First-principles data

Within r2SCAN with HSE06's shift, amorphous Hf53Zr47 oxynitride with 13% N (remark: a learned potential made the glass) is found to have a theoretical Tauc gap energy E_T of 3.953 eV and a refractive index at a wavelength of 633 nm of 2.249. amorphous Ge–As–Te–Se (15 at.% Ge, 27 at.% As, 15 at.% Te and 43 at.% Se) was studied in r2SCAN with HSE06's shift (remark: a learned potential made the glass; this method failed a lab check: Tauc gap, between like materials), where its theoretical Tauc gap energy E_T equals 1.211 eV.